TASK predicts that trigonal ordered In₀.₅Ga₀.₅S₀.₂₅Te₀.₇₅ (space group P3m1) has an electron effective mass of 0.21 m₀.

HSEsol predicts that Ga5P2Sb3 (space group I-4m2) has an electron effective mass of 0.09 m₀.

DFT-r2SCAN predicts that monoclinic ordered Zn₀.₄Cd₀.₆Se₀.₂S₀.₈ (space group Cm) has an electron effective mass of 0.15 m₀.

DFT-r2SCAN predicts that trigonal ordered Ga₀.₆₂₅In₀.₃₇₅P (space group P3m1) has an electron effective mass of 0.19 m₀.